HSE06 ΔSCF on r²SCAN geometries predicts that an O atom (neighbours Ga at 1.83 Å (which has 4 O), Ga at 1.94 Å (5 O), Ga at 1.95 Å (4 O); 2.88 Å from the defect) at interstitial H (charge -1; as H on metal; nearest metals Ga at 1.6 Å, Zn at 2.5 Å, Zn at 3.0 Å, Zn at 3.1 Å and Zn at 3.2 Å) in amorphous gallium zinc oxide with an atomic Ga:Zn ratio of 2:1 (remark: not checked against measurements; a learned potential made the glass; usually not the lowest form at this charge; without the cell's charged background, about 0.2 eV higher per unit of positive charge) has an O 1s XPS binding energy shift vs. the mean over O atoms in the defect-free film of -0.50 eV.
r²SCAN ΔSCF on r²SCAN+rVV10 geometries predicts that a surface O atom (bonded to 3 La, and to Zr of the adsorbate; 0.3 Å below the adsorbate-free surface's top heavy atom) beside the adsorbed product of the step O-Zr(NEtMe)3* + H2O → O-Zr(NEtMe)2(OH)* + HNEtMe (earlier: Zr(NEtMe)4 binds at O-H and loses NEtMe as HNEtMe) on hydroxylated hexagonal La2O3(0001) with a surface OH concentration of 10.0 × 10¹⁴ cm⁻² (coverage 0.83 per nm²) (remark: its lab check passed, but had no case like this; one of several forms of this termination; the surface is metastable, as it has a lower form; the substrate's O line converged slowly; the product may have lower forms; a little less sure, as it converged slowly) has an E_B(O 1s) − E_B(substrate O 1s) of 1.08 eV and a core-hole screening contribution to the O 1s BE shift relative to the substrate signal of 0.24 eV.
r²SCAN ΔSCF predicts that an O atom (of a hydroxyl; neighbours Zn at 1.88 Å (which has 4 O), In at 2.13 Å (5 O); H at 1.016 Å; 1.02 Å from the defect) at interstitial H (charge +1; as a hydroxyl; nearest metals Zn at 2.3 Å, In at 2.7 Å, Zn at 2.8 Å, In at 2.9 Å and Zn at 3.0 Å) in amorphous indium zinc oxide with an atomic In:Zn ratio of 1:2 (remark: a learned potential made the glass; includes a lasting rearrangement of the glass; without the cell's charged background, about 0.2 eV higher per unit of positive charge) has an O 1s XPS binding energy shift vs. the mean over O atoms in the defect-free film of 0.96 eV.
r²SCAN ΔSCF gives an O atom (neighbours Ga at 1.88 Å (which has 4 O), Ga at 2.02 Å (5 O), In at 2.29 Å (5 O), In at 2.39 Å (6 O)) in a-InGaZnO (In:Ga:Zn = 3:2:1) (defect-free, quenched sample 4) (remark: not checked against measurements; a learned potential made the glass) an O 1s XPS binding energy shift vs. the mean over O atoms in the defect-free film of 0.34 eV.